r²SCAN gives Cd2Hg2Te3S (P1) an E_mix (ref. CdHgS2 and CdHgTe2, both I-42d) of 15.38 meV/atom.